Computed values

crystal & space group & case & functional & remark & result \\
\hline
InGaZnO$_{4}$ & P2/m & vacancy-Si pair (VIn–SiGa), cation-ordered supercell, global-minimum configuration found per charge state & HSEsol & not checked against measurements & charge-state -1 relaxation volume, Fermi level pinned to the valence band edge -2.3 Å^3; trace of the relaxation volume tensor for q = -1, E$_{F}$ at the CBM -5.9 Å^3 \\
baddeleyite (ZrO$_{2}$) & - & Cu incorporated on the Zr sublattice (CuZr), charge-state-specific ground-state geometry & r2SCAN & the spin is unsure; not checked against measurements & charge-state -1 relaxation volume, Fermi level pinned to the valence band edge -1.6 Å^3; trace of the relaxation volume tensor for q = -1, E$_{F}$ at the CBM -1.7 Å^3; dΔE_f/dε for (001) in-plane biaxial strain (positive in tension), q = -1, ε$_{F}$ = 0 at the VBM -18 meV/%; dE^f/dε under [100] uniaxial tension, charge state -1, E$_{F}$ = E$_{V}$ 4 meV/% \\
BN & F$\bar{4}$3m & Fe incorporated on the B sublattice (FeB), charge-state-specific ground-state geometry & HSE06 & not checked against measurements & charge-state -1 relaxation volume, Fermi level pinned to the valence band edge 10.7 Å^3; trace of the relaxation volume tensor for q = -1, E$_{F}$ at the CBM 10.2 Å^3; dΔE_f/dε for (001) in-plane biaxial strain (positive in tension), q = -1, ε$_{F}$ = 0 at the VBM -421 meV/%; dE^f/dε under [110] uniaxial tension, charge state -1, E$_{F}$ = E$_{V}$ -213 meV/% \\
zircon-type HfSiO$_{4}$ & - & N incorporated on the O sublattice (NO), charge-state-specific ground-state geometry & HSE06 & not checked against measurements & V$_{rel}$ (q = 0) 2.6 Å^3 \\
MgO & - & H-Al pair (H$_\text{i}$–Al$_\text{Mg}$), charge-state-specific ground-state geometry & DD-r²SCAN & not checked against measurements & V$_{rel}$ (q = 0) 6.5 Å^3; minimum dE_f/dε over defect orientations for biaxial tensile strain in the (001) plane, charge state 0 -134 meV/%; largest (most positive or least negative) strain derivative of the formation energy among defect orientations, (001) biaxial tension, q = 0 -41 meV/%; lowest slope of formation energy vs. tensile strain among defect orientations, uniaxial stress along [110], charge 0 -80 meV/%; highest slope of formation energy vs. tensile strain among defect orientations, uniaxial stress along [110], charge 0 -14 meV/% \\
ordered Hf$_{0.5}$Zr$_{0.5}$O$_{2}$ & Pc & H-W pair (H$_\text{i}$–W$_\text{Hf}$), ordered alloy, ground-state structure in each charge state & r2SCAN & not checked against measurements & V$_{rel}$ (q = 0) -1.6 Å^3 \\
diamond cubic Si & Fd-3m & Sc on Si's site, in its lowest form at each charge & r2SCAN & - & V$_{rel}$ (q = 0) 12.9 Å^3; biaxial strain coefficient of the formation energy, (001) plane, tensile strain positive, charge state q = 0 -99 meV/%; lowest slope of formation energy vs. tensile strain among defect orientations, uniaxial stress along [110], charge 0 -51 meV/%; highest slope of formation energy vs. tensile strain among defect orientations, uniaxial stress along [110], charge 0 -42 meV/% \\
zinc-blende Si$_{0.5}$Ge$_{0.5}$ & - & Cu interstitial defect (Cu$_\text{i}$), ordered alloy, ground-state structure in each charge state & HSE06 & not checked against measurements & V$_{rel}$ (q = 0) 7.4 Å^3; biaxial strain coefficient of the formation energy, (001) plane, tensile strain positive, charge state q = 0 -51 meV/%; strain coefficient of the formation energy for uniaxial stress along [110], tension positive, charge state q = 0 -24 meV/% \\
3C-SiC & - & Mo incorporated on the Si sublattice (MoSi), charge-state-specific ground-state geometry & r2SCAN & not checked against measurements & charge-state +2 relaxation volume, Fermi level pinned to the valence band edge 5.4 Å^3; trace of the relaxation volume tensor for q = +2, E$_{F}$ at the CBM 4.5 Å^3; dΔE_f/dε for (001) in-plane biaxial strain (positive in tension), q = +2, ε$_{F}$ = 0 at the VBM -102 meV/%; dE^f/dε under [110] uniaxial tension, charge state +2, E$_{F}$ = E$_{V}$ -54 meV/% \\
monoclinic HfO$_{2}$ & - & F incorporated on the O sublattice (FO), charge-state-specific ground-state geometry & HSE06 & not checked against measurements & charge-state -1 relaxation volume, Fermi level pinned to the valence band edge 4.2 Å^3; trace of the relaxation volume tensor for q = -1, E$_{F}$ at the CBM 4.1 Å^3; dΔE_f/dε for (001) in-plane biaxial strain (positive in tension), q = -1, ε$_{F}$ = 0 at the VBM -110 meV/%; dE^f/dε under [100] uniaxial tension, charge state -1, E$_{F}$ = E$_{V}$ -88 meV/% \\
InP & - & native P interstitial (P$_\text{i}$), charge-state-specific ground-state geometry & HSE06 & - & charge-state +1 relaxation volume, Fermi level pinned to the valence band edge 22.6 Å^3; trace of the relaxation volume tensor for q = +1, E$_{F}$ at the CBM 36.8 Å^3; (dE_f/dε_∥)_min over orientations, (001) biaxial strain, tension positive, q = +1, E$_{F}$ = E$_{VBM}$ -162 meV/%; (dE_f/dε_∥)_max over orientations, (001) biaxial strain, tension positive, q = +1, E$_{F}$ = E$_{VBM}$ 52 meV/%; dE_f/dε for uniaxial stress ∥ [110] (ε > 0 in tension, q = +1, E$_{F}$ = E$_{VBM}$, min. over orientations) -84 meV/%; max ∂E$_{form}$/∂ε for [110] uniaxial stress, tension positive, maximum taken over orientations, charge state q = +1, ε$_{F}$ = VBM 53 meV/% \\
Mo & - & substitutional Cr atom (CrMo) & r2SCAN & the same calculation in PBEsol missed its lab check & trace of the relaxation volume tensor -3.5 Å^3; dE_f/dε for biaxial strain in the (110) plane, tension positive 66 meV/%; formation energy change per unit tensile strain under [100] uniaxial stress 30 meV/% \\
wurtzite GaN & P63mc & Ge on Ga's site next to a vacancy of Ga, in its lowest form at each charge & DD-r²SCAN & not checked against measurements & charge-state -2 relaxation volume, Fermi level pinned to the valence band edge 2.0 Å^3; trace of the relaxation volume tensor for q = -2, E$_{F}$ at the CBM -10.1 Å^3; dΔE_f/dε for (001) in-plane biaxial strain (positive in tension), q = -2, ε$_{F}$ = 0 at the VBM 1 meV/%; dE_f/dε for uniaxial stress ∥ [100] (ε > 0 in tension, q = -2, E$_{F}$ = E$_{VBM}$, min. over orientations) -2 meV/%; max ∂E$_{form}$/∂ε for [100] uniaxial stress, tension positive, maximum taken over orientations, charge state q = -2, ε$_{F}$ = VBM 2 meV/% \\
α-Al$_{2}$O$_{3}$ & R$\bar{3}$c & Y incorporated on the Al sublattice (YAl), charge-state-specific ground-state geometry & HSEsol & not checked against measurements & V$_{rel}$ (q = 0) 12.6 Å^3; biaxial strain coefficient of the formation energy, (001) plane, tensile strain positive, charge state q = 0 -429 meV/%; strain coefficient of the formation energy for uniaxial stress along [100], tension positive, charge state q = 0 -151 meV/% \\
β-Ga2O3 & C2/m & Os on Ga's site, in its lowest form at each charge & DD-r²SCAN & not checked against measurements & charge-state +1 relaxation volume, Fermi level pinned to the valence band edge 3.5 Å^3; trace of the relaxation volume tensor for q = +1, E$_{F}$ at the CBM 10.7 Å^3 \\
Ir & - & substitutional Sb atom (SbIr) & PBEsol & this method missed its lab check & trace of the relaxation volume tensor 5.0 Å^3; dE_f/dε for biaxial strain in the (111) plane, tension positive -180 meV/%; formation energy change per unit tensile strain under [100] uniaxial stress -52 meV/% \\